amorphous Ga-Zn oxide (Ga:Zn = 2:1), O atom (bonded to 2 Ga and 1 Zn at 1.81 to 1.99 Å) (the highest in coupling of 3 such), defect-free, quenched sample 1 | r²SCAN with semicore states (remark: such values missed their lab check; a learned potential made the glass) | C_Q (e²qQ/h) of ¹⁷O 5.52 MHz
Nb5Ge3 [P63/mcm], r2SCAN structure | PBEsol + Boltzmann transport with a constant mean free path (remark: not checked against measurements) | orbital magnetoresistance with the field perpendicular to the current (three-axis average, field × mean free path = 100 T nm) 5.3 % | orbital magnetoresistance with the field perpendicular to the current (three-axis average, field × mean free path = 1000 T nm) 96 % | orbital magnetoresistance with field parallel to current (average of three axes, B times mean free path = 100 T nm) 2.5 % | orbital magnetoresistance with field parallel to current (average of three axes, B times mean free path = 1000 T nm) 38 %
N2H4/Rh(211) | r²SCAN+rVV10//rev-vdW-DF2 (remark: the same calculation in rev-vdW-DF2 missed its lab check; the slab's lower magnetic state isn't used) | binding energy to the surface (negative if bound) -1.97 eV | formation energy w.r.t. NH3(g) + H2(g) 0.08 eV
(10-12) hexagonal WAl5 surface [P6_322], outer planes as cut: Al2/AlW/Al2/Al2 at depths of 0.0/0.5/1.0/1.5 Å | optB88-vdW//rev-vdW-DF2 (remark: not checked against measurements) | specific surface energy (at mid-range chemical potentials) 1.90 J m-2
one Ru atom replacing one Al atom 1.1 Å under the Al-terminated (110) face of Al3Ti | rev-vdW-DF2 (remark: this method missed its lab check on pure metals) | substitution energy E_sub (Ru on the Al site, elemental solid reference states) 0.05 eV | segregation energy E_seg with respect to the same type of site at a depth of 4.0 Å (negative if this site is favoured) -0.76 eV
anatase TiO2 with 2 Sn for Ti in 8 formula units, one quasi-random cell, stress-free | DFT-PBEsol (remark: the same calculation in r2SCAN+rVV10 missed its lab check; these methods wrongly put other TiO2 phases below rutile) | energy relative to rutile -16.0 meV per formula unit
single Y atom on free-standing graphene with a six-atom vacancy (one ring removed) whose 6 edge atoms are substituted by N | HSE06+rVV10 on r²SCAN+rVV10 geometries (remark: the same calculation in r2SCAN+rVV10 missed its lab check) | E_ads at the most favorable site, referenced to the isolated atom, positive for binding 8.47 eV | energy of the most strongly bound site measured from the adatom state on the pristine sheet -6.78 eV
diamond cubic Si [Fd-3m], As on Si's site next to C on Si's site, net spin 0 μB at charge +1 and 1 μB at charge 0 | HISS (remark: the pair isn't bound at some charges; such values missed their lab check) | Franck–Condon shift dFC in charge state +1, from the geometry of charge state 0 0.83 eV | Huang-Rhys parameter for charge state +1, from the relaxed geometry of charge state 0 22 | effective phonon energy ħΩ in charge state +1, along the +1/0 configuration coordinate 38 meV | effective phonon energy ħΩ in charge state 0, along the +1/0 configuration coordinate 23 meV